DFT results

harmonic transition-state theory on r²SCAN+rVV10//rev-vdW-DF2 gives dissociation of surface-bound cyclo[CH₂CH₂CH₂CH₂CH] into cyclo[CH₂CH₂CH₂CHCH]* and H* on NiAl(100) terminated by Al (remark: the same calculation in rev-vdW-DF2 missed its lab check on barriers) a log10 kf(200 °C) in s⁻¹ of 3.7, a log10 kf(300 °C) in s⁻¹ of 5.3, a log10 kf(400 °C) in s⁻¹ of 6.5 and a log₁₀(k_−1/s⁻¹), reverse step, per site with θ = 1 for each reacting adsorbate, T = 300 °C of 0.4.
harmonic transition-state theory on RPBE//rev-vdW-DF2 predicts that the elementary step CHOH* → CH* + OH* over Si/Ti-terminated C54-TiSi₂(131) with lattice axes ordered a < b < c has a log10 kf(200 °C) in s⁻¹ of 11.6, a log10 kf(300 °C) in s⁻¹ of 11.9, a log10 kf(400 °C) in s⁻¹ of 12.1 and a log₁₀(k_−1/s⁻¹), reverse step, per site with θ = 1 for each reacting adsorbate, T = 300 °C of -4.9.
harmonic transition-state theory on rev-vdW-DF2 predicts that adsorbed CH₃C(CH₃)N → adsorbed CH₃C(CH₂)N + adsorbed H on θ-CuAl₂(101) with Al/Cu termination (remark: this method missed its lab check on barriers) has a log10 kf(200 °C) in s⁻¹ of 3.7, a log10 kf(300 °C) in s⁻¹ of 5.1, a log10 kf(400 °C) in s⁻¹ of 6.2 and a log₁₀(k_−1/s⁻¹), reverse step, per site with θ = 1 for each reacting adsorbate, T = 300 °C of 8.1.
harmonic transition-state theory on rev-vdW-DF2 gives the reaction Ir(C2H4)2(acac)* → Ir(C2H4)(acac)* + C2H4* on Ir(211) precovered with 4.4 Al per nm² (1.82 nm² cell, acac: acetylacetonate) (remark: this method missed its lab check on clean surfaces' barriers; an adsorbed state may be short-lived; DFT didn't follow the whole path; may be too fast, as any rise to the separated fragments isn't counted) a log10 kf(200 °C) in s⁻¹ of 7.5, a log10 kf(300 °C) in s⁻¹ of 8.7 and a log10 kf(400 °C) in s⁻¹ of 9.5.